formula	case	functional	remark	result
free pair of neutral titanium and barium atoms	lowest electronic state found, relative to the separate atoms	scalar-relativistic ωB97M-V	not checked against measurements	interatomic potential at 0.7 Å 637.2 eV; interatomic potential at 0.8 Å 403.4 eV; interatomic potential at 0.9 Å 266.5 eV; interatomic potential at 1 Å 176.7 eV; interatomic potential at 1.1 Å 116.3 eV; interatomic potential at 1.2 Å 78.54 eV
an isolated pair of neutral Li and K atoms	lowest electronic state found, relative to the separate atoms	scalar-relativistic PBE0	not checked against measurements	interatomic potential at 0.05 Å 11631.6 eV; interatomic potential at 0.07 Å 7419.9 eV; interatomic potential at 0.1 Å 4419.9 eV; interatomic potential at 0.125 Å 3124.2 eV; interatomic potential at 0.15 Å 2326.4 eV; interatomic potential at 0.2 Å 1431.7 eV
an isolated pair of neutral Tc and Ir atoms	lowest electronic state found, relative to the separate atoms	scalar-relativistic r²SCAN	not checked against measurements	interatomic potential at 0.35 Å 10996.1 eV; interatomic potential at 0.4 Å 7541.3 eV; interatomic potential at 0.45 Å 5241.9 eV; interatomic potential at 0.5 Å 3708.8 eV; interatomic potential at 0.6 Å 2001.8 eV; interatomic potential at 0.7 Å 1150.9 eV
free pair of neutral niobium and cesium atoms	lowest electronic state found, relative to the separate atoms	scalar-relativistic CCSD(T)	not checked against measurements	interatomic potential at 1.4 Å 60.45 eV; interatomic potential at 1.5 Å 40.80 eV; interatomic potential at 1.6 Å 27.50 eV; interatomic potential at 1.8 Å 12.19 eV; interatomic potential at 2.6 Å -0.153 eV
free pair of neutral neon and gold atoms	lowest electronic state found, relative to the separate atoms	scalar-relativistic r²SCAN	not checked against measurements	interatomic potential at 1.2 Å 37.56 eV; interatomic potential at 1.3 Å 23.67 eV; interatomic potential at 1.4 Å 14.95 eV; interatomic potential at 1.5 Å 9.493 eV; interatomic potential at 1.6 Å 6.088 eV; interatomic potential at 1.8 Å 2.603 eV
free pair of neutral krypton and molybdenum atoms	lowest electronic state found, relative to the separate atoms	scalar-relativistic Hartree-Fock	not checked against measurements	interatomic potential at 2.2 Å 3.032 eV; interatomic potential at 2.4 Å 1.679 eV; interatomic potential at 2.6 Å 0.987 eV; interatomic potential at 2.8 Å 0.614 eV; interatomic potential at 3 Å 0.399 eV; interatomic potential at 3.25 Å 0.240 eV
an isolated pair of neutral Be and Xe atoms	lowest electronic state found, relative to the separate atoms	scalar-relativistic r²SCAN	not checked against measurements	interatomic potential at 2.6 Å 0.607 eV; interatomic potential at 2.8 Å 0.373 eV; interatomic potential at 3 Å 0.225 eV; interatomic potential at 3.25 Å 0.113 eV; interatomic potential at 3.5 Å 0.052 eV; interatomic potential at 3.75 Å 0.020 eV
isolated Hf⁰–Hf⁰ atom pair	lowest electronic state found, relative to the separate atoms	scalar-relativistic ωB97M-V	not checked against measurements; lacks spin-orbit coupling, which matters here	interatomic potential at 1.1 Å 156.1 eV; interatomic potential at 1.2 Å 97.08 eV; interatomic potential at 1.3 Å 61.13 eV; interatomic potential at 1.4 Å 38.00 eV; interatomic potential at 1.5 Å 23.23 eV; interatomic potential at 1.6 Å 13.91 eV
an isolated pair of neutral Rb and Pt atoms	lowest electronic state found, relative to the separate atoms	scalar-relativistic PBE0	not checked against measurements; lacks spin-orbit coupling, which matters here	interatomic potential at 1.1 Å 146.4 eV; interatomic potential at 1.2 Å 92.02 eV; interatomic potential at 1.3 Å 57.94 eV; interatomic potential at 1.4 Å 36.18 eV; interatomic potential at 1.5 Å 22.16 eV; interatomic potential at 1.6 Å 13.13 eV
free pair of neutral indium and cesium atoms	lowest electronic state found, relative to the separate atoms	scalar-relativistic r²SCAN	not checked against measurements	interatomic potential at 2.4 Å 1.712 eV; interatomic potential at 2.6 Å 0.508 eV; interatomic potential at 2.8 Å -0.124 eV; interatomic potential at 3 Å -0.428 eV
isolated Ni⁰–Ni⁰ atom pair	lowest electronic state found, relative to the separate atoms	scalar-relativistic Hartree-Fock	not checked against measurements	interatomic potential at 2 Å 2.638 eV
free pair of neutral helium and tantalum atoms	lowest electronic state found, relative to the separate atoms	scalar-relativistic PBE0	not checked against measurements	interatomic potential at 0.35 Å 664.0 eV; interatomic potential at 0.4 Å 469.6 eV; interatomic potential at 0.45 Å 339.0 eV; interatomic potential at 0.5 Å 248.8 eV